First-principles data

When an As_Si substituent at a Si dangling-bond site with three N back-bonds near the Si3N4/polar-GaN interfaces (N-face (000-1) GaN/a-Si3N4 interface 2, 5.1 Å into the Si3N4) is calculated with TASK (remark: one site in one model; shallow levels aren't counted), the stable charge with the Fermi level at the VBM of GaN is 0.00 e and the stable charge with the Fermi level at the CBM of GaN is -2 e.
When a V_N–2F complex near the SiO2/GaN(1-100) interface (located in GaN, interface 1 at a distance of 0.5 Å) is calculated with r2SCAN meta-GGA (remark: one site in one model; shallow levels aren't counted; its depth differs with its charge), the stable charge with the Fermi level at the VBM of GaN is 1 e and the stable charge with the Fermi level at the CBM of GaN is -1 e.
We ran HSE06 hybrid DFT on interstitial O near the Al2O3/GaN(0001) interface (GaN(0001) Ga-face/amorphous Al2O3, interface 1, 3.8 Å into the Al2O3, bonds to 2 Al + 1 O (q = 0), to 3 Al (q = -2)) (remark: one site in one model; shallow levels aren't counted) and found that its stable charge with the Fermi level at the VBM of GaN is 0.00 e and its stable charge with the Fermi level at the CBM of GaN is -2 e.
We ran HSE06 hybrid DFT on interstitial O near the Al2SiO5/GaN(0001) interface (1.3 Å into the GaN from interface 2, the N face, (000-1), of GaN against Al2SiO5, bonded to 4 Ga at charge +2, bonded to 3 Ga at charge -2) (remark: one site in one model; shallow levels aren't counted; includes a wider rearrangement of the stack; the defect moves or rebonds away from this site; its depth differs with its charge) and found that its stable charge with the Fermi level at the VBM of GaN is 2 e and its stable charge with the Fermi level at the CBM of GaN is -2 e.